When Re$_{Zr}$ in ordered Hf$_{0.5}$Zr$_{0.5}$O$_{2}$ [P2$_{1}$] (alloy with an ordered atomic arrangement) is calculated with DD-RSH-CAM, the nearest-neighbour Re–O distance, charge state +3 is 1.74 Å, the off-center displacement of Re (charge state +3) is 0.07 Å, the nearest-neighbour Re–O distance, charge state +2 is 1.82 Å, the off-center displacement of Re (charge state +2) is 0.04 Å, the nearest-neighbour Re–O distance, charge state +1 is 1.94 Å and the off-center displacement of Re (charge state +1) is 0.06 Å.